| formula | symmetry | case | functional | remark | valence band maximum below the vacuum level [eV] | experimental value |
|---|---|---|---|---|---|---|
| (11-20)-oriented AuCoS2 surface | P63/mmc | 6.6 Å thick layer | r²SCAN+rVV10 | - | 5.62 | - |
| (11-20)-oriented Ba2AuN surface | R-3m | 6.0 Å thick layer | DFT-HSE06 | - | 3.17 | - |
| (110)-oriented KAuC2 surface | P4/mmm | 9.0 Å thick layer | DFT-PBEsol | - | 4.89 | - |
| CdHgTe2 | I-42d | (110) surface, 9.2 Å film | EV93 | - | 4.82 | - |
| (11-20)-oriented ordered AlP0.25As0.75 surface | P3m1 | 9.9 Å thick layer | SCAN+rVV10 | - | 5.78 | - |
| Ba4SbTe2Br | I4/mmm | (100) surface, 13.8 Å film | HISS | - | 3.72 | - |
| (001)-oriented KNO2 surface | P21/c | 13.4 Å thick layer | DFT-PBEsol | - | 5.12 | - |
| (100)-oriented Na2CdTiO4 surface | I-4 | 5.1 Å thick layer | DFT-PBEsol | - | 5.05 | - |
| (100)-oriented ordered Mg0.4Zn0.6S surface | Imm2 | 3.9 Å thick layer | r²SCAN+D4 | - | 6.60 | - |
| PbS | P63/mmc | (11-20) surface, 8.1 Å film | vdW-DF-cx | - | 4.60 | PbS (Fm-3m): ionisation energy 5 eV (photoemission threshold) |
| CoPSe | P21/c | (100) surface, 5.5 Å film | DFT-HSE06 | - | 5.30 | - |
| MgSnZn2O4 | Cm | (010) surface, 8.4 Å film | DFT-PBEsol | doubtful: the cells may differ in a second way, such as a distortion that only some of them made, so their differences needn't come from the stated change | 4.25 | - |
| SnZnSSe | - | Br_Se in a sheet, 11.1% Br doping | DFT-HSE06 | doubtful | 4.34 | - |
| SnPt3S4Se4 | Cm | free-standing 2D crystal, layer count 1 | r²SCAN+D3(BJ) | doubtful | 6.03 | - |
| (100)-oriented Sr2In2O5 surface | C2/m | 19.2 Å thick layer | DFT-HSE06 | - | 4.65 | - |
| (100)-oriented ordered InP0.8Sb0.2 surface | Imm2 | 8.5 Å thick layer | DFT-HSE06 | - | 5.49 | - |
| BaMnAs2O8 | C2/m | (100) surface, 12.1 Å film | DFT-HSE06 | not the ground state | 7.61 | - |
| AgSbS2 | Pnma | (100) surface, 9.3 Å film | optPBE-vdW | - | 5.72 | - |
| GaAl3P3As | - | (11-20) film, about 10 Å thick (on the ordered crystal's own axes), with N for the outermost As | DFT (LDA) | - | 5.72 | - |
| WMoS2Se2 | C2/m | free-standing 2D crystal, 2-layer-thick film | rVV10 | - | 5.87 | - |
| (100)-oriented SrMgSi surface | Pnma | 7.7 Å thick layer | DFT-PBEsol | - | 3.45 | - |
| (110)-oriented InCu3O2 surface | Cmce | 11.4 Å thick layer | DFT-PBEsol | - | 4.50 | - |
| MgGa2GeO6 | C2/c | (010) surface, 10.4 Å film | DFT-HSE06 | - | 8.66 | - |
| Pb3CdSnS5 | R3m | (11-20) surface, 6.1 Å film | DFT-PBEsol | - | 4.33 | - |